1. orthorhombic Ca2CdPBi (space group Cmc21), -1.5% uniaxial strain along [100]: PBEsol E_strain 1.618 meV atom⁻¹, uniaxial stress (tension positive) -1.249 GPa
2. tetragonal Mg4Ca4Si3Ge (space group I4mm), +1.5% biaxial strain in the (001) plane: SOGGA11 E_strain 2.432 meV atom⁻¹, mean biaxial stress (tension positive) 1.095 GPa
3. rhombohedral Mo3Te4 (space group R-3), +1.6% biaxial strain in the (11-20) plane: r2SCAN0 E_strain 1.151 meV atom⁻¹, mean biaxial stress (tension positive) 0.627 GPa
4. YLuCl2Br4 (space group C2), +1.5% biaxial strain in the (001) plane, other dimensions held: rev-vdW-DF2 E_strain 1.514 meV atom⁻¹, mean biaxial stress (tension positive) 0.585 GPa
5. trigonal Fe2Si (space group P-3m1), +1.6% uniaxial strain along [0001]: PBEsol E_strain 3.181 meV atom⁻¹, uniaxial stress (tension positive) 5.971 GPa
6. trigonal Al3PtNi2 (space group P3m1), +1% biaxial strain in the (10-10) plane: PET-MAD-S 1.6 (machine-learned potential) E_strain 2.183 meV atom⁻¹, mean biaxial stress (tension positive) 2.578 GPa
7. trigonal In6N5As (space group P31m), -2.4% uniaxial strain along [11-20]: PBEsol E_strain 3.908 meV atom⁻¹, uniaxial stress (tension positive) -2.963 GPa
8. rhombohedral CuCsF6 (space group R-3), +1.5% biaxial strain in the (10-10) plane: r2SCAN E_strain 0.664 meV atom⁻¹, mean biaxial stress (tension positive) 0.444 GPa
9. Mn3CuAl4 (space group Pmmm), -2.4% biaxial strain in the (001) plane: SevenNet-l3i5 (machine-learned potential) E_strain 13.70 meV atom⁻¹, mean biaxial stress (tension positive) -7.691 GPa
10. cubic PbSrGe2O6 (space group Fm-3m), +1.5% uniaxial strain along [111]: rVV10 E_strain 2.350 meV atom⁻¹, uniaxial stress (tension positive) 4.401 GPa
11. monoclinic WMoHf2O10 (space group Pm), +1% biaxial strain in the (001) plane: MACE-MPA-0 (machine-learned potential) E_strain 2.564 meV atom⁻¹, mean biaxial stress (tension positive) 2.973 GPa
12. tetragonal SnCd2Pb2S5 (space group I4mm), -1% biaxial strain in the (110) plane: GAM E_strain 1.729 meV atom⁻¹, mean biaxial stress (tension positive) -0.863 GPa